Simulation summary

* C3H10NO3P [#4]: r2SCAN+rVV10 shifted to the HSE06 gap refractive index at long wavelengths 1.57, electronic permittivity 2.47, refractive index at 589 nm 1.58, birefringence at long wavelengths 0.023, birefringence at 589 nm 0.023, Abbe number 75
* C10H15Br2Cl3O [P21]: r2SCAN+rVV10 electrons per atom (filled shells, Br 4p) 5.1, band centre from the valence band top (filled shells, Br 4p) -1.61 eV, electrons per atom (filled shells, Cl 3p) 5.1, band centre from the valence band top (filled shells, Cl 3p) -2.40 eV